1. reaction Ru(acac)3* → Ru(CH3C(O)CHC(CH2)O)(acac)2* + H* on Ru(10-15) predosed with 5.9 O per nm², 1.69 nm² cell, acac: acetylacetonate: r2SCAN+rVV10//rev-vdW-DF2 (remark: the same calculation in rev-vdW-DF2 missed its lab check on clean surfaces' barriers; the layer rearranges into a higher form than its reference, and a lower one may exist; the search may have missed a lower arrangement of the layer) forward barrier Ea,fwd, referenced to the adsorbed reactant 0.32 eV, Ea,app (from the gas-phase reactant) -3.61 eV, change in transition-state energy from the clean surface, with both energies relative to the gas 2.37 eV
2. the reaction Rh(acac)(cod)* → Rh(cod)* + acac* on Rh(111) precovered with 7.6 O per nm², 1.57 nm² cell, acac: acetylacetonate, cod: 1,5-cyclooctadiene: optB88-vdW//rev-vdW-DF2 (remark: the same calculation in rev-vdW-DF2 missed its lab check on clean surfaces' barriers; the layer rearranges into a higher form than its reference, and a lower one may exist; the layer has a lower arrangement that the search missed; the search may have missed a lower arrangement of the layer) forward barrier Ea,fwd, referenced to the adsorbed reactant 1.05 eV
3. reaction MoH2(EtCp)2* → MoH2(cyclo[C(CH2CH2)CHCHCHCH])(EtCp)* + H* on Mo(110) precovered with 9.1 O per nm², slab cell with a surface area of 1.75 nm²: rev-vdW-DF2 (remark: this method missed its lab check on clean surfaces' barriers; an adsorbate's ring lies on the surface, and has nearly left its metal) forward barrier Ea,fwd, referenced to the adsorbed reactant 0.99 eV